Simulation summary

We ran DFT (r2SCAN) on CuIrS₂ in P2₁/m and found that its incompressibility is 107 GPa.